Computed values

A random atom in amorphous In-Ga-Zn oxide (In:Ga:Zn = 2:1:1) (defect-free) was studied in HSE06 ΔSCF on r2SCAN geometries (remark: not checked against measurements; a learned potential made the glass), where its Zn 2p XPS binding-energy shift from the element's mean in the defect-free film (14-site average) equals -0.11 eV, its Zn 2p binding energy minus its mean over Zn atoms in the defect-free film, lowest of 14 sites equals -0.49 eV, its maximum ΔE_B(Zn 2p) over 14 sites, referenced to the mean for Zn in the defect-free film equals 0.47 eV and its 1σ width of the Zn 2p core-level shift (CLS) distribution for 14 sites equals 0.28 eV. perovskite SrZrO3 ((110) film at +2% biaxial strain, space group Pnma, pseudocubic axes a ≤ b, single domain at 0 K and fixed strain) was studied in r2SCAN+rVV10 with PBEsol's Born charges and ε∞ (remark: not checked against measurements), where its mean zero-frequency dielectric permittivity ε(0) equals 41.2, its through-thickness static relative permittivity equals 33.6, its static relative permittivity along the a axis equals 35.5, its static κ along the b axis equals 35.5 and its static dielectric tensor component ε_cc equals 52.7. Within HISS, Te replacing O (TeO) in monoclinic hafnium oxide (O site with Hf coordination number 3 and average bond distance 2.08 Å, supercell moment 1 μB for charge +1, 0 μB for charge 0) (remark: it has rearranged away from the named sites; one charge is never the lowest (negative U); such values missed their lab check) is found to have a Franck–Condon shift d_FC in charge state +1, from the geometry of charge state 0 of 1.04 eV, a dimensionless Huang–Rhys coupling constant S for the defect relaxing in charge state +1 from its charge 0 geometry of 37, an effective vibrational energy ħΩ of the charge +1 state along the +1/0 configuration coordinate of 22 meV, a Franck–Condon shift d_FC in charge state 0, from the geometry of charge state +1 of 1.20 eV, a dimensionless Huang–Rhys coupling constant S for the defect relaxing in charge state 0 from its charge +1 geometry of 42 and an effective vibrational energy ħΩ of the charge 0 state along the +1/0 configuration coordinate of 24 meV. the H-transfer step from adsorbed CH₂OH to the Ir(111) surface, CH₂OH* → CHOH* + H* was studied in harmonic transition-state theory on RPBE//rev-vdW-DF2, where its log10 of the rate constant of the forward reaction in s⁻¹ at 200 °C equals 8.6, its log10 of the rate constant of the forward reaction in s⁻¹ at 300 °C equals 9.3, its log10 of the rate constant of the forward reaction in s⁻¹ at 400 °C equals 9.9 and its log10(k_rev/s⁻¹) at 300 °C, per site at unit coverages equals 3.5. Within B2GP-PLYP-D3(BJ)//ωB97X-D3(BJ), the SiH₃⁺ + Te + 2e⁻ fragmentation channel of gas-phase Te(SiH₃) under electron ionization (remark: not checked against measurements) is found to have a thermochemical threshold at 0 K of 10.66 eV. Within rev-vdW-DF2//r2SCAN+rVV10, the reaction MoCl5 → MoCl4* + Cl* at a full inhibitor layer of butylphosphonic acid (bound by BuPO3H2 + OH* → PC4H10O3* + H2O; 1.4 per nm²) on amorphous WO₃ with 4.1 OH/nm² (model of the native oxide on W) (1.46 nm² surface unit cell) (remark: not checked against measurements; from a constrained structure, not a true saddle; one patch of a glass that a learned potential made) is found to have a ΔE‡ relative to the separated reactants of -0.43 eV, an activation barrier relative to the adsorbed state of 0.29 eV and a transition-state energy difference between the inhibited and uninhibited surfaces (inhibited − uninhibited, each at its best site) of 0.12 eV. the gas-phase reaction TaF4(NEt2) → TaF3(NEt2) + F was studied in a collision-limit estimate on ωB97M(2)//PBE0-D3(BJ) (remark: not checked against measurements), where its log10 of the upper limit to the high-pressure-limit rate constant (s⁻¹) at 200 °C equals -46.7, its log10 of the upper limit to the high-pressure-limit rate constant (s⁻¹) at 300 °C equals -35.5 and its log10 of the upper limit to the high-pressure-limit rate constant (s⁻¹) at 400 °C equals -27.6. Within GGA-PBEsol, Au (fcc) sigma-9 (221)[11̄0] symmetric tilt boundary containing K (solute concentration at the boundary of 1 atom/0.77 nm²) (remark: only its sign in r2SCAN was checked against measurements) is found to have a Δ(2γ_int) per solute atom in the Rice-Wang model, solute at its most stable site on either fracture surface (negative = embrittling) of -2.00 eV. The reaction Ru(EtCp)2 → Ru(EtCp)* + EtCp* (Ru(EtCp)2 = bis(ethylcyclopentadienyl)ruthenium) at a full inhibitor layer of butylphosphonic acid (bound by BuPO3H2 → PC4H10O3* + ½ H2; 5.4 per nm²), less one molecule per cell, on clean W(110) (lateral cell area 1.48 nm², under 10 Pa of gas) was studied in transition-state theory on r2SCAN+rVV10 (remark: not checked against measurements; from a constrained structure, not a true saddle; the inhibitors move aside, over an unknown barrier; the reference layer relaxed to a lower form; with estimated vibrations), where its log10 of the prefactor of the reaction from the adsorbed state in s⁻¹ at 250 °C equals 12.6 and its log10(k/s⁻¹) from the adsorbed state at 250 °C equals -76.5. Within r²SCAN, wurtzite GaN containing 8.33 at.% lutetium relative to total cations ((0001)-oriented film at +1% biaxial strain, single Ga₄₄Lu₄N₄₈ special quasirandom structure, monodomain) (remark: not checked against measurements) is found to have a piezoelectric coefficient e33 of 1.14 C m⁻², a piezoelectric coefficient e31 of -0.37 C m⁻², a piezoelectric coefficient e15 of -0.21 C m⁻² and an effective piezoelectric stress coefficient e31,f of a clamped film of -0.73 C m⁻². A Zn atom (bonded to 5 O; 3.72 Å from the defect) at an O vacancy holding one H (charge +1; as H on metal; the missing O was bonded to 2 In and 2 Zn; nearest metals In at 1.9 Å, Zn at 1.9 Å, In at 2.4 Å, Zn at 2.4 Å and Zn at 3.7 Å) in a-InGaZnO (In:Ga:Zn = 2:1:3) was studied in HSE06 on r2SCAN geometries (remark: such values missed their lab check; a learned potential made the glass), where its zinc-67 quadrupolar coupling C_Q equals 15.8 MHz. The etch step (*O)2TiF2 + HF(g) + H2O(g) → (*O)TiF3 + *OH + H2O(g) (HF breaking the Ti-O back bond, with H2O as the proton's relay; once the site has reacted with 1 HF; Ti in place of the reacting Si atom; the site also has a dative bond to *OH) on (101) surface of α-cristobalite SiO₂ with a single-silanol density of 4.9 nm⁻² (1.63 nm² supercell) was studied in RPBE//r2SCAN+rVV10 (remark: r2SCAN+rVV10 missed its lab check on barriers), where its E_a (from the adsorbed state) equals 0.44 eV, its saddle-point energy relative to the separated-reactant asymptote equals -0.03 eV, its E_a,rev (from adsorbed products) equals 0.32 eV and its overall reaction barrier, taken as the greatest climb from any state to a later one on the energy profile including desorption equals 0.44 eV. Within rev-vdW-DF2, the reaction 2 Ru(tmm)(CO)3(g) + 7 SiH2Cl2(g) → Ru2Si3(s) + 4 SiCl2(g) + 4 C2H2(g) + 6 CO(g) + 6 H2(g) + 6 HCl(g) (tmm: trimethylenemethane) (remark: this method missed its lab check, putting depositions too far uphill) is found to have a ΔE_elec of reaction of 20.72 eV, a thermodynamic driving force as ΔG of reaction at 200 °C, each gas at 1 bar of 7.89 eV, a thermodynamic driving force as ΔG of reaction at 300 °C, each gas at 1 bar of 5.53 eV and a thermodynamic driving force as ΔG of reaction at 400 °C, each gas at 1 bar of 3.16 eV. An O atom (bonded to 2 In, 1 Ga and 1 Zn; 2.68 Å from the defect) at interstitial H (charge +1; as a hydroxyl; nearest metals Zn at 2.5 Å, In at 2.7 Å, Ga at 2.8 Å, Ga at 3.0 Å and In at 3.1 Å) in a-InGaZnO (In:Ga:Zn = 3:1:2) was studied in r²SCAN (remark: such values missed their lab check; a learned potential made the glass; the structure isn't a minimum in HSE06), where its ¹⁷O NMR quadrupolar coupling parameter C_Q equals 3.22 MHz and its asymmetry η_Q of the quadrupole coupling tensor equals 0.74. the aqueous cleavage of the Si-Cl bond of SiCl(OH)2-Cl by HF (3 further explicit waters, etchant at 1 mol/L, associative path) was studied in ωB97M-V/SMD//B3LYP-D4 (remark: this method missed its lab check), where its contribution of the gas-phase electronic energy to Δ‡G at T = 25 °C equals 6.4 kJ mol⁻¹, its implicit solvation contribution to the free energy barrier at 25 °C equals -16.5 kJ mol⁻¹, its contribution of the zero-point energy change to the free energy of activation at 25 °C equals 4.8 kJ mol⁻¹, its thermal enthalpy contribution to ΔG‡ at 25 °C equals -0.4 kJ mol⁻¹ and its entropic contribution (−TΔS‡) to the Gibbs free energy of activation at 25 °C equals 50.3 kJ mol⁻¹. The reaction Ge-H* + TiCl4 → Ge-TiCl3* + HCl (ligand exchange on a hydrogen-ended surface) on H-terminated Ge(100)-(2×1) with one H per dimer atom (surface cell area 1.28 nm²) was studied in transition-state theory on HSE06-D3(BJ)//r2SCAN+rVV10 with a ωB97M-V cluster correction (remark: not checked against measurements), where its log rate (base 10, s⁻¹ per free site) with the gas at 1 Torr as the initial state, at 100 °C equals -10.7, its log rate (base 10, s⁻¹ per free site) with the gas at 1 Torr as the initial state, at 200 °C equals -8.1, its log rate (base 10, s⁻¹ per free site) with the gas at 1 Torr as the initial state, at 300 °C equals -6.3, its log rate (base 10, s⁻¹ per free site) with the gas at 1 Torr as the initial state, at 400 °C equals -5.1, its log₁₀ of the first-order rate constant for reaction from the adsorbed state, in s⁻¹, at 100 °C equals -6.8 and its log₁₀ of the first-order rate constant for reaction from the adsorbed state, in s⁻¹, at 200 °C equals -2.7.